TASK gives Cs2SCl4Br2(100) surface (space group I4/mmm) (11.1 Å film) an electron affinity (EA) of 3.81 eV.